Simulation summary

Crystal & Symmetry & System & Method & Calculated band gap [eV] & measured \\
\hline
C & Fd3̄m & ε_biax = +1.5% in the (001) plane & hybrid DFT (HSE06) & 4.77 & unstrained C (diamond, Fd-3m): band gap = 5.45 eV (298 K) \\
Hf₂Zr₂CN₂ & R3m & +1.5% equibiaxial strain in (0001), other strain components zero & rSCAN & 0.00 & - \\
YTiSi & P4/nmm & - & DFT-PBE & 0.00 & - \\
AgCu₂Al₂ & R3m & - & AM05 & 0.00 & - \\
ZnSbBiO & P4/nmm & at p = 3 GPa & optB88-vdW & 0.00 & - \\
tetragonal PbTiO3 & P4mm & - & mBJ & 2.22 & - \\
TaNb3As2P2 & Cm & -2.4% uniaxial strain along [010] & hybrid DFT (HSE06) & 0.00 & - \\
LiCrO₂ & C2/m & - & DFT-PBEsol & 1.42 & - \\
GaTe & - & two-dimensional (2D) nanosheet & DFT-PBEsol & 1.52 & - \\
Sb2Se3 & - & sheet & MS2 & 0.89 & - \\
BiNbSe4 & - & sheet, -1.5% uniaxial strain in its plane, at right angles to a shortest lattice vector & DFT-PBEsol & 0.00 & - \\
TiSi₂O₆ & C222 & - & DFT (r2SCAN) & 4.70 & - \\
SnSe₂ & - & two-dimensional (2D) nanosheet & hybrid DFT (HSE06) & 1.47 & - \\
SnTe2 & P63mc & - & DFT (r2SCAN) & 0.00 & - \\
WO₃ & Pm3̄m & - & DFT (r2SCAN) & 0.94 & WO3 (γ, monoclinic I): band gap = 2.6 eV (298 K) \\
TiSn₂Si₃O₁₂ & P2 & - & PBE0+D3(BJ) & 5.99 & - \\